Calculated properties

α-cristobalite SiO2(101) surface with 4.9 single silanol groups per nm², band of the O-H stretch of OH bonded to Si (one mode per cell) at the reacting site after the step O-H* + SiMe3(NMe2) → O-SiMe3* + HNMe2, 1.6 nm² surface cell
functional: DFT (PBEsol)
remark: not checked against measurements; the product may have lower forms
IR intensity per cell with the field normal to the surface: 13 km/mol